Computed values

Calculations on B2BaO4 (R3c) with r²SCAN yield a theoretical band gap of 5.46 eV. Measurements on it find a band gap of 6.24 eV (β, single crystal, 298 K, indirect, optical absorption edge).
With r²SCAN, we obtain for intermetallic CaZnSn2 (Cmc2_1) a theoretical band gap of 0.00 eV.